Relaxed structures from a DFT study of Nb on Cd's site in CdTe (F-43m)

They can include metastable forms and reference structures, such as a clean host or a free molecule. Learned potentials proposed many of the starting structures, and made any amorphous part.

A periodic cell (Cd107NbTe108, charge +2, net moment 1 μB), relaxed in HSE06:
216
Lattice="0 0 19.6721 0 19.6724 0 -19.6724 0 0" pbc="T T T"
Cd -13.063 -0.001 0
Cd -6.61 0 0
Cd -9.837 3.29 0
Cd -13.122 6.551 0.004
Cd 0 6.61 0
Cd -16.383 9.836 0
Cd -9.837 9.836 0
Cd -3.29 9.837 0
Cd -6.551 13.121 0.004
Cd 0.001 13.063 0.001
Cd -9.836 16.382 0
Nb -19.669 19.668 0.003
Cd -3.334 3.334 0.079
Cd -16.34 16.341 0.078
Te -18.132 1.541 1.581
Te -11.464 1.643 1.645
Te -4.941 1.632 1.629
Te -8.195 4.921 1.635
Te -1.632 4.941 1.63
Te -18.028 8.209 1.645
Te -11.481 8.191 1.637
Te -4.921 8.195 1.635
Te -14.751 11.477 1.636
Te -8.191 11.481 1.637
Te -1.643 11.463 1.645
Te -18.039 14.731 1.63
Te -11.478 14.751 1.635
Te -14.731 18.04 1.63
Te -8.209 18.029 1.645
Te -1.541 18.132 1.581
Te -14.775 4.897 1.654
Te -4.898 14.774 1.654
Cd -9.836 0 3.291
Cd -3.323 0.073 3.322
Cd -13.1 3.273 3.284
Cd -6.577 3.296 3.293
Cd -0.073 3.322 3.321
Cd -16.399 6.572 3.284
Cd -9.837 6.562 3.28
Cd -3.296 6.577 3.293
Cd -13.11 9.836 3.28
Cd -6.562 9.837 3.28
Cd 0 9.836 3.292
Cd -16.377 13.096 3.293
Cd -9.836 13.11 3.28
Cd -3.273 13.1 3.284
Cd -19.6 16.35 3.321
Cd -13.095 16.377 3.293
Cd -6.572 16.399 3.284
Cd -16.351 19.601 3.321
Te -14.773 1.641 4.903
Te -8.194 1.637 4.92
Te -1.635 1.635 4.942
Te -18.03 4.899 4.902
Te -11.476 4.916 4.916
Te -4.919 4.919 4.917
Te -14.755 8.196 4.917
Te -8.197 8.197 4.917
Te -1.637 8.194 4.92
Te -18.034 11.478 4.92
Te -11.475 11.475 4.917
Te -4.916 11.476 4.916
Te -14.753 14.753 4.917
Te -8.196 14.755 4.916
Te -1.641 14.773 4.903
Te -18.036 18.037 4.942
Te -11.478 18.034 4.92
Te -4.899 18.03 4.902
Cd -13.119 -0.001 6.555
Cd -6.553 0 6.555
Cd 0 0 6.601
Cd -16.394 3.278 6.571
Cd -9.836 3.281 6.562
Cd -3.298 3.298 6.579
Cd -13.113 6.56 6.559
Cd -6.563 6.563 6.562
Cd 0 6.553 6.555
Cd -16.392 9.836 6.562
Cd -9.836 9.836 6.56
Cd -3.281 9.837 6.562
Cd -13.109 13.11 6.563
Cd -6.56 13.113 6.558
Cd 0.001 13.119 6.555
Cd -16.375 16.375 6.578
Cd -9.836 16.392 6.562
Cd -3.278 16.394 6.571
Te -18.03 1.642 8.206
Te -11.479 1.636 8.192
Te -4.921 1.638 8.197
Te -14.755 4.917 8.194
Te -8.197 4.917 8.198
Te -1.638 4.921 8.197
Te -18.036 8.193 8.191
Te -11.476 8.196 8.196
Te -4.917 8.197 8.198
Te -14.754 11.475 8.198
Te -8.196 11.476 8.196
Te -1.636 11.479 8.192
Te -18.034 14.751 8.198
Te -11.475 14.754 8.198
Te -4.917 14.755 8.194
Te -14.751 18.034 8.198
Te -8.192 18.035 8.191
Te -1.642 18.029 8.206
Cd -16.384 0 9.836
Cd -9.836 0 9.836
Cd -3.288 0 9.836
Cd -13.11 3.281 9.833
Cd -6.563 3.281 9.839
Cd 0 3.288 9.835
Cd -16.391 6.563 9.833
Cd -9.836 6.56 9.836
Cd -3.281 6.563 9.839
Cd -13.112 9.836 9.836
Cd -6.56 9.836 9.836
Cd 0 9.836 9.836
Cd -16.391 13.11 9.839
Cd -9.836 13.112 9.836
Cd -3.281 13.11 9.833
Cd -13.11 16.391 9.839
Cd -6.563 16.391 9.833
Cd 0 16.384 9.836
Te -14.751 1.638 11.475
Te -8.192 1.636 11.481
Te -1.643 1.643 11.465
Te -18.035 4.921 11.475
Te -11.475 4.917 11.475
Te -4.917 4.917 11.478
Te -14.755 8.197 11.475
Te -8.196 8.196 11.477
Te -1.636 8.193 11.481
Te -18.036 11.48 11.481
Te -11.476 11.476 11.477
Te -4.917 11.475 11.475
Te -14.755 14.755 11.478
Te -8.197 14.755 11.475
Te -1.638 14.751 11.475
Te -18.03 18.029 11.465
Te -11.479 18.035 11.481
Te -4.921 18.035 11.475
Cd -13.119 0 13.116
Cd -6.553 0 13.117
Cd 0 0 13.07
Cd -16.375 3.298 13.093
Cd -9.836 3.281 13.11
Cd -3.278 3.278 13.101
Cd -13.11 6.563 13.11
Cd -6.56 6.56 13.114
Cd 0 6.553 13.117
Cd -16.392 9.836 13.11
Cd -9.836 9.836 13.113
Cd -3.281 9.836 13.11
Cd -13.113 13.113 13.113
Cd -6.563 13.11 13.11
Cd 0 13.119 13.116
Cd -16.395 16.394 13.1
Cd -9.836 16.392 13.11
Cd -3.298 16.375 13.093
Te -18.037 1.635 14.73
Te -1.635 18.037 14.73
Te -11.479 1.637 14.752
Te -4.898 1.641 14.771
Te -14.754 4.919 14.755
Te -8.196 4.917 14.756
Te -1.641 4.898 14.771
Te -18.035 8.194 14.752
Te -11.475 8.197 14.756
Te -4.917 8.196 14.756
Te -14.756 11.476 14.756
Te -8.197 11.475 14.756
Te -1.637 11.478 14.752
Te -18.03 14.773 14.77
Te -11.476 14.755 14.756
Te -4.919 14.753 14.756
Te -14.773 18.03 14.769
Te -8.194 18.035 14.752
Cd -16.349 0.074 16.349
Cd -0.073 16.35 16.349
Cd -9.837 0 16.38
Cd -19.599 3.321 16.352
Cd -13.096 3.296 16.379
Cd -6.572 3.274 16.388
Cd -16.377 6.578 16.379
Cd -9.836 6.563 16.393
Cd -3.273 6.572 16.388
Cd -13.11 9.837 16.393
Cd -6.563 9.836 16.393
Cd 0 9.837 16.38
Cd -16.399 13.1 16.388
Cd -9.837 13.11 16.392
Cd -3.295 13.096 16.379
Cd -13.101 16.399 16.388
Cd -6.578 16.377 16.379
Cd -3.321 19.6 16.352
Te -14.731 1.632 18.043
Te -8.209 1.644 18.027
Te -18.04 4.941 18.043
Te -11.478 4.921 18.037
Te -4.897 4.897 18.018
Te -14.751 8.194 18.037
Te -8.191 8.191 18.036
Te -1.643 8.209 18.027
Te -18.029 11.463 18.028
Te -11.481 11.481 18.036
Te -4.921 11.478 18.037
Te -1.631 14.731 18.043
Te -14.775 14.775 18.019
Te -8.194 14.751 18.037
Te -11.464 18.028 18.028
Te -4.941 18.041 18.043
Te -1.534 1.535 18.096
Te -18.133 18.132 18.088
Cd -16.339 3.334 19.593
Cd -3.335 16.338 19.592
Cd -6.551 6.551 19.668
Cd -13.122 13.122 19.668

A periodic cell (Cd107NbTe108, charge +1, net moment 2 μB), relaxed in HSE06:
216
Lattice="0 0 19.6721 0 19.6724 0 -19.6724 0 0" pbc="T T T"
Cd -13.093 0 0
Cd -6.581 0 0
Cd -9.837 3.284 0
Cd -3.296 3.296 0.036
Cd -13.12 6.553 0
Cd -6.553 6.553 0
Cd -0.001 6.58 0
Cd -16.389 9.836 0
Cd -9.836 9.836 0.001
Cd -3.284 9.837 0
Cd -13.119 13.119 0
Cd -6.553 13.12 0
Cd 0 13.092 0
Cd -16.376 16.376 0.037
Cd -9.836 16.389 0
Nb -19.67 19.67 0.002
Te -18.079 1.594 1.592
Te -11.47 1.641 1.641
Te -4.93 1.637 1.637
Te -14.767 4.905 1.641
Te -8.196 4.919 1.638
Te -1.637 4.93 1.637
Te -18.031 8.202 1.641
Te -11.479 8.193 1.638
Te -4.919 8.196 1.638
Te -14.753 11.476 1.639
Te -8.193 11.479 1.637
Te -1.641 11.47 1.641
Te -18.036 14.743 1.638
Te -11.476 14.753 1.639
Te -4.905 14.767 1.641
Te -14.742 18.036 1.638
Te -8.202 18.031 1.641
Te -1.594 18.079 1.591
Cd -9.836 0 3.284
Cd -3.295 0.037 3.294
Cd -13.109 3.277 3.278
Cd -6.568 3.288 3.288
Cd -0.037 3.295 3.294
Cd -16.395 6.563 3.278
Cd -9.837 6.56 3.28
Cd -3.288 6.568 3.288
Cd -13.113 9.835 3.28
Cd -6.56 9.838 3.279
Cd 0 9.836 3.284
Cd -16.385 13.105 3.288
Cd -9.835 13.113 3.279
Cd -3.277 13.109 3.278
Cd -19.638 16.379 3.294
Cd -13.105 16.385 3.288
Cd -6.564 16.396 3.278
Cd -16.378 19.637 3.294
Te -14.768 1.64 4.905
Te -8.196 1.638 4.92
Te -1.637 1.637 4.93
Te -18.032 4.904 4.904
Te -11.477 4.916 4.917
Te -4.919 4.919 4.919
Te -14.756 8.195 4.917
Te -8.197 8.197 4.918
Te -1.638 8.196 4.919
Te -18.034 11.476 4.919
Te -11.475 11.475 4.918
Te -4.916 11.477 4.917
Te -14.753 14.753 4.919
Te -8.195 14.756 4.917
Te -1.64 14.768 4.904
Te -18.035 18.035 4.929
Te -11.476 18.034 4.919
Te -4.904 18.032 4.904
Cd -13.12 0 6.553
Cd -6.553 0 6.552
Cd 0 0 6.58
Cd -16.395 3.278 6.563
Cd -9.838 3.279 6.56
Cd -3.288 3.288 6.567
Cd -13.115 6.558 6.558
Cd -6.561 6.561 6.561
Cd 0 6.553 6.552
Cd -16.393 9.835 6.56
Cd -9.836 9.836 6.559
Cd -3.279 9.838 6.56
Cd -13.112 13.112 6.561
Cd -6.558 13.115 6.558
Cd 0 13.12 6.552
Cd -16.385 16.385 6.567
Cd -9.835 16.393 6.56
Cd -3.278 16.395 6.563
Te -18.031 1.641 8.202
Te -11.479 1.636 8.193
Te -4.919 1.638 8.196
Te -14.756 4.916 8.195
Te -8.197 4.917 8.197
Te -1.638 4.919 8.196
Te -18.036 8.193 8.193
Te -11.476 8.196 8.196
Te -4.917 8.197 8.197
Te -14.755 11.475 8.197
Te -8.196 11.476 8.196
Te -1.636 11.48 8.193
Te -18.034 14.754 8.196
Te -11.475 14.755 8.197
Te -4.916 14.756 8.195
Te -14.754 18.034 8.196
Te -8.193 18.035 8.193
Te -1.641 18.031 8.202
Cd -16.389 0 9.836
Cd -9.836 0 9.836
Cd -3.284 0 9.836
Cd -13.113 3.279 9.835
Cd -6.56 3.279 9.837
Cd 0 3.284 9.836
Cd -16.394 6.56 9.835
Cd -9.836 6.559 9.836
Cd -3.279 6.56 9.837
Cd -13.114 9.836 9.836
Cd -6.559 9.836 9.836
Cd 0 9.836 9.836
Cd -16.393 13.113 9.837
Cd -9.836 13.114 9.836
Cd -3.279 13.113 9.835
Cd -13.113 16.393 9.837
Cd -6.56 16.394 9.835
Cd 0 16.389 9.836
Te -14.753 1.638 11.477
Te -8.193 1.636 11.479
Te -1.641 1.641 11.471
Te -18.034 4.919 11.476
Te -11.475 4.917 11.475
Te -4.917 4.917 11.477
Te -14.755 8.197 11.475
Te -8.196 8.196 11.476
Te -1.636 8.193 11.479
Te -18.036 11.48 11.48
Te -11.476 11.476 11.476
Te -4.917 11.475 11.475
Te -14.756 14.756 11.477
Te -8.197 14.755 11.475
Te -1.638 14.753 11.477
Te -18.031 18.031 11.471
Te -11.48 18.035 11.479
Te -4.919 18.034 11.476
Cd -13.12 0 13.12
Cd -6.553 0 13.12
Cd 0 0 13.092
Cd -16.385 3.288 13.105
Cd -9.835 3.279 13.112
Cd -3.278 3.278 13.109
Cd -13.112 6.561 13.111
Cd -6.558 6.558 13.114
Cd 0 6.553 13.12
Cd -16.393 9.838 13.112
Cd -9.836 9.836 13.113
Cd -3.279 9.835 13.112
Cd -13.115 13.115 13.114
Cd -6.561 13.112 13.111
Cd 0 13.12 13.12
Cd -16.395 16.395 13.109
Cd -9.838 16.393 13.112
Cd -3.288 16.385 13.105
Te -18.036 1.637 14.743
Te -1.637 18.036 14.743
Te -11.476 1.638 14.753
Te -4.904 1.64 14.768
Te -14.753 4.919 14.754
Te -8.195 4.917 14.756
Te -1.64 4.904 14.768
Te -18.034 8.197 14.753
Te -11.475 8.197 14.755
Te -4.917 8.195 14.756
Te -14.756 11.477 14.756
Te -8.197 11.475 14.755
Te -1.638 11.476 14.753
Te -18.032 14.768 14.768
Te -11.477 14.756 14.756
Te -4.919 14.753 14.754
Te -14.768 18.032 14.768
Te -8.197 18.034 14.753
Cd -16.378 0.036 16.377
Cd -9.837 0 16.388
Cd -19.637 3.294 16.378
Cd -13.105 3.288 16.384
Cd -6.563 3.278 16.394
Cd -16.385 6.568 16.384
Cd -9.835 6.56 16.393
Cd -3.278 6.563 16.394
Cd -13.113 9.838 16.393
Cd -6.56 9.835 16.393
Cd 0 9.836 16.389
Cd -16.395 13.109 16.394
Cd -9.838 13.113 16.393
Cd -3.288 13.105 16.384
Cd -13.109 16.395 16.394
Cd -6.568 16.385 16.384
Cd -0.036 16.379 16.377
Cd -3.294 19.637 16.378
Te -14.742 1.637 18.035
Te -8.202 1.641 18.031
Te -18.036 4.93 18.035
Te -11.476 4.919 18.034
Te -4.905 4.905 18.032
Te -14.753 8.196 18.034
Te -8.193 8.193 18.036
Te -1.641 8.202 18.031
Te -18.031 11.47 18.031
Te -11.479 11.479 18.036
Te -4.919 11.476 18.034
Te -1.636 14.742 18.035
Te -14.767 14.767 18.032
Te -8.196 14.753 18.034
Te -11.47 18.031 18.031
Te -4.93 18.036 18.035
Te -1.591 1.591 18.083
Te -18.079 18.079 18.08
Cd -16.376 3.298 19.634
Cd -3.298 16.375 19.633
